## hydrogen-occupied oxygen vacancy (one H) in a-In-Ga-Zn-O, metal atomic ratio In:Ga:Zn = 2:1:2
DFT-HSE06 results
remark: a learned potential made the glass; not checked against measurements; in r2SCAN it would probably ionise first at some sites
standard deviation over sites of the lowest single-hop barrier (charge +1, from H on metal to a hydroxyl): 0.30 eV

## gas-phase DEA reaction e⁻ + PtH → Pt⁻ + H
B2GP-PLYP-D3(BJ)//ωB97X-D3(BJ) results
remark: not checked against measurements
thermochemical threshold energy at 0 K: 1.40 eV

## AlH(EtCp) adsorbed on Al/Co-terminated CoAl(110)
rev-vdW-DF2 results
remark: some starts fell apart, so it may be short-lived
Al-C bond length within the adsorbate: 2.09 Å
Al-H bond length within the adsorbate: 1.96 Å

## Mo(c-CCHCHCHCH)(CO)2(NO)* → Mo(CO)2(NO)* + c-CCHCHCHCH* on Mo(110)
RPBE//rev-vdW-DF2 results
remark: this method puts whole depositions too far uphill; a ligand is bound by another atom than usual
reaction energy (each species adsorbed separately): -0.18 eV